When Sr2Pd3Sb in R-3m is calculated with r²SCAN, the mean Sr Bader volume is 18.4 Å3, the mean Pd Bader volume is 23.0 Å3 and the mean Sb Bader volume is 25.8 Å3.
We ran r2SCAN+rVV10 on ScY₂LaS₆ in R3 and found that its mean La Bader volume is 21.7 Å3, its mean Y Bader volume is 14.7 Å3, its mean Sc Bader volume is 10.5 Å3 and its mean S Bader volume is 31.4 Å3.
We ran r²SCAN on GaRh₅Sc₆ in Immm and found that its mean Sc Bader volume is 10.4 Å3, its mean Rh Bader volume is 23.9 Å3 and its mean Ga Bader volume is 21.3 Å3.
We ran r²SCAN on Pd8As2Se in C2/m and found that its mean Pd Bader volume is 16.0 Å3, its mean As Bader volume is 13.7 Å3 and its mean Se Bader volume is 17.4 Å3.
When Cu₈Ba₈O₁₉ in P1 is calculated with r²SCAN, the mean Ba Bader volume is 23.5 Å3, the mean Cu Bader volume is 10.1 Å3 and the mean O Bader volume is 13.0 Å3.
When In₂Au₂Ca in Pnma is calculated with r²SCAN, the mean Ca Bader volume is 15.3 Å3, the mean Au Bader volume is 29.3 Å3 and the mean In Bader volume is 22.0 Å3.
When InLaGeS₄ in P2₁ is calculated with r2SCAN+rVV10, the mean La Bader volume is 21.1 Å3, the mean In Bader volume is 29.3 Å3, the mean Ge Bader volume is 12.4 Å3 and the mean S Bader volume is 29.7 Å3.
We ran r²SCAN on MoNbSi in P6̄2m and found that its mean Nb Bader volume is 14.1 Å3, its mean Mo Bader volume is 16.3 Å3 and its mean Si Bader volume is 15.7 Å3.
We ran r²SCAN on CdPH in Ama2 and found that its mean Cd Bader volume is 22.1 Å3, its mean P Bader volume is 23.9 Å3 and its mean H Bader volume is 9.5 Å3.
We ran r2SCAN+rVV10 on PtS₂ (platinum disulfide) in R3̄m and found that its mean Pt Bader volume is 15.8 Å3 and its mean S Bader volume is 21.9 Å3.
We ran r²SCAN on Mn₄VZr in R3m and found that its mean Zr Bader volume is 15.1 Å3, its mean V Bader volume is 14.2 Å3 and its mean Mn Bader volume is 15.6 Å3.
We ran r2SCAN+rVV10 on Cs2Ga2TeS3 in Cm and found that its mean Cs Bader volume is 39.9 Å3, its mean Ga Bader volume is 13.5 Å3, its mean Te Bader volume is 49.4 Å3 and its mean S Bader volume is 35.5 Å3.
We ran r2SCAN+rVV10 on C₈H₁₂N₂S₂Zn₂ in Cmc2₁ and found that its mean N Bader volume is 12.9 Å3, its mean H Bader volume is 5.1 Å3, its mean Zn Bader volume is 12.8 Å3, its mean C Bader volume is 9.5 Å3 and its mean S Bader volume is 28.3 Å3.
We ran r²SCAN on ZrTl₃K₃O₈ in R3̄m and found that its mean K Bader volume is 18.9 Å3, its mean Tl Bader volume is 16.6 Å3, its mean Zr Bader volume is 10.2 Å3 and its mean O Bader volume is 15.5 Å3.
We ran r2SCAN+rVV10 on In7Te10 in R32 and found that its mean In Bader volume is 24.0 Å3 and its mean Te Bader volume is 44.7 Å3.
We ran r²SCAN on Ca2Ni3Zn2 in C2/m and found that its mean Ca Bader volume is 13.6 Å3, its mean Ni Bader volume is 18.2 Å3 and its mean Zn Bader volume is 17.8 Å3.